Compound & Space group & Case & Method & Result \\
\hline
Si4 Ti1 V1 & Amm2 & +3% uniaxial strain along [001] & DFT-PBE & largest Si–ligand distance in the first coordination shell 3.108 Å; mean transverse normal strain -0.571 % \\
Lu1 O7 Sc1 Si2 & C2 & +1.5% biaxial strain in the (001) plane & DFT-PBEsol & largest Si–ligand distance in the first coordination shell 1.645 Å; ε$_{zz}$ (z normal to the (001) plane) -1.575 % \\
Au1 N3 Si2 & Cmc2$_{1}$ & +1.2% biaxial strain in the (100) plane & DFT-r2SCAN & largest Si–ligand distance in the first coordination shell 1.796 Å; ε$_{zz}$ (z normal to the (100) plane) -0.677 % \\
C49 ZrSi$_{2}$ & - & -0.5% biaxial strain in the (001) plane & DFT-PBEsol & largest Si–ligand distance in the first coordination shell 2.937 Å; ε$_{zz}$ (z normal to the (001) plane) 0.288 % \\
Hf1 Si4 Ta1 Ti2 & Pmmm & - & DFT-r2SCAN & largest Si–ligand distance in the first coordination shell 2.998 Å \\
Pd1 Pt1 Si2 & Pmn2$_{1}$ & - & DFT-PBE & largest Si–ligand distance in the first coordination shell 2.862 Å \\
Ge1 Si3 Ta1 Ti1 & C2 & -1.2% biaxial strain in the (100) plane & DFT-PBE & largest Si–ligand distance in the first coordination shell 3.295 Å; ε$_{zz}$ (z normal to the (100) plane) 0.526 % \\
C3 Mo1 Si2 & Imm2 & -2.25% uniaxial strain along [100] & DFT-PBE & largest Si–ligand distance in the first coordination shell 1.901 Å; mean transverse normal strain 0.454 % \\